DFT results

Crystal & Symmetry & System & experimental value & Method & Remark & Result \\
\hline
NaSnAs & P3m1 & - & - & PBEsol & without LO-TO splitting & highest Γ-point phonon frequency 218 cm⁻¹ \\
Ti3Mo3PdAl & R3 & - & - & r2SCAN & - & calculated density 7.522 g/cm³; mean nearest-neighbor separation 2.559 Å; unit cell dimension a 7.056 Å; lattice parameter c 8.676 Å; mean Pd-site bond distance (CN = 12) 2.794 Å \\
PbCoCu2O4 & P4/mmm & - & - & HSE06 & doubtful: the cells may be in different spin or electronic states, so their differences needn't come from the stated change & electronic DOS in a window of about ±0.2 eV centered on the Fermi energy 0.136 states/eV per atom; spin polarisation in the vicinity of the Fermi level 10.53 %; maximum spin magnetic moment on a single atom 1.955 μ_B \\
In$_2$Al$_3$Sb$_5$ & R$\bar{3}$m & - & - & PBEsol & - & average volume per atom 24.9 Å³ per atom \\
InGa$_4$P$_2$As$_3$ & R3m & at p = 2 GPa & - & DD-r²SCANH & - & calculated VBM–CBM gap 1.64 eV \\
In$_4$P$_3$Sb & P$\bar{4}$3m & - & - & PBEsol & - & compression modulus 58 GPa \\
lead metaniobate & C2/m & - & PbNb2O6 (Amm2): static permittivity = 225 (piezoelectric ceramic) & r2SCAN & - & low-frequency dielectric constant 29.3 \\
LuH$_2$S$_2$Cl & P2$_1$/m & - & - & r2SCAN & without LO-TO splitting & highest Γ-point phonon frequency 2671 cm⁻¹ \\
CrB-type scandium monosilicide & - & uniaxially strained by -1% along [010] & unstrained ScSi (Cmcm): band gap = 0 eV (metallic, no gap) & HSE06 & - & calculated VBM–CBM gap 0.00 eV \\
InSnSb$_2$ & Cmmm & using the AuSnSb$_2$ cell parameters & - & LDA & - & softest optical mode frequency at q = 0 (negative if unstable) 39.30 cm⁻¹ \\
alpha-bismuth telluride & - & - & smallest direct gap = 0.18 eV & HSE06+D3(BJ) & - & calculated direct gap E$_g$,dir 0.610 eV \\
MnScAlS$_2$Se$_2$ & P1 & - & - & LDA & doubtful: the cell and its end members may not have kept one structure & E$_{mix}$ (ref. MnSc$_2$S$_2$Se$_2$ and MnAl$_2$S$_2$Se$_2$, both P1) 11.49 meV per atom \\
Cd2ZnS3 & Imm2 & - & - & LDA & - & average volume per atom 22.3 Å³ per atom \\
In$_2$Al$_2$N$_3$P & Pmm2 & using the Ga$_2$Al$_2$N$_3$P cell parameters & - & HSE06 & - & calculated VBM–CBM gap 0.90 eV \\
Ti4RhPd & P4/mmm & - & - & WC & - & calculated VBM–CBM gap 0.00 eV \\
LiNbO3-type zinc metatitanate & - & - & - & HSE06+BSE & - & E$_b$ (lowest direct exciton) 0.615 eV; E$_X$ (lowest bright state) 4.202 eV; n$_{BSE}$(589 nm) 2.350 \\
Ag$_2$CoSnS$_4$ & I$\bar{4}$2m & -1.6% (100) biaxial strain & - & PBEsol & - & maximum zone-centre vibrational frequency of the computational cell 325.6 cm⁻¹; maximum spin magnetic moment on a single atom 1.887 μ_B; strain energy per atom 1.745 meV per atom; ⟨σ$_∥$⟩ (tension positive) -0.817 GPa \\
cadmium selenide & P2$_1$/m & at p = 1.5 GPa & - & r2SCAN & - & softest optical mode frequency at q = 0 (negative if unstable) 30.25 cm⁻¹ \\
In$_3$GaAlSb$_5$ & Cm & - & - & r2SCAN & doubtful & softest optical mode frequency at q = 0 (negative if unstable) 39.73 cm⁻¹ \\
NbRuBi & F$\bar{4}$3m & - & - & revPBE0 & - & calculated direct gap E$_g$,dir 2.874 eV \\
Zn2GeSiP4 & I-4 & - & - & PET-OMAD-S+D3(BJ) (machine-learned potential) & - & softest optical mode frequency at q = 0 (negative if unstable) 95.07 cm⁻¹; lattice thermal conductivity (κ$_{xx}$ + κ$_{yy}$ + κ$_{zz}$)/3 at 300 K 35.29 W m-1 K-1; lattice thermal conductivity κ$_⊥$ (normal to c) at 300 K 35.91 W m-1 K-1; lattice thermal conductivity in the c direction at 300 K 34.05 W m-1 K-1; average κ$_L$ at 300 K (isotopically pure) 37.61 W m-1 K-1 \\
Sr$_2$BeN$_2$ & I4/mmm & using the Ca$_2$BeN$_2$ cell parameters & - & HSE06 & - & calculated direct gap E$_g$,dir 2.063 eV \\
InAl2AsBi2 & P3m1 & - & - & LDA & - & heat of formation -0.05 eV atom⁻¹ \\
Ta$_2$Nb$_7$ & C2/m & - & - & r²SCAN+D3(BJ) & - & electronic DOS in a window of about ±0.4 eV centered on the Fermi energy 1.325 states/eV per atom \\
Mg$_4$ZnO$_5$ & R$\bar{3}$m & - & - & PBEsol & - & average volume per atom 9.4 Å³ per atom \\
Sr2PtAuZn2Si4 & C222 & - & - & r²SCAN+rVV10+SOC & - & electronic DOS in a window of about ±0.4 eV centered on the Fermi energy 0.264 states/eV per atom \\
Cr$_5$MoSi$_2$ & P$\bar{4}$m2 & - & - & PBEsol & - & aggregate compressional wave velocity V$_P$ 8.045 km s⁻¹; isotropic aggregate V$_S$ 4.629 km s⁻¹; Θ$_D$ (elastic) 673.5 K \\
La$_2$IrGaSb & P4/mmm & - & - & PBEsol & - & average volume per atom 28.4 Å³ per atom \\
K$_2$SeI$_4$ & I4/mmm & - & - & PBEsol & without LO-TO splitting & highest Γ-point phonon frequency 156 cm⁻¹ \\
NbMo$_5$Pt$_2$ & P$\bar{4}$m2 & - & - & BEEF-vdW & - & electronic DOS in a window of about ±0.2 eV centered on the Fermi energy 1.178 states/eV per atom \\
Cd$_2$HgS$_2$Te & Imm2 & - & - & PET-OMat-S (machine-learned potential) & - & softest optical mode frequency at q = 0 (negative if unstable) 26.71 cm⁻¹ \\
ZrWAlC & P$\bar{3}$m1 & - & - & PBEsol & without LO-TO splitting & highest Γ-point phonon frequency 618 cm⁻¹ \\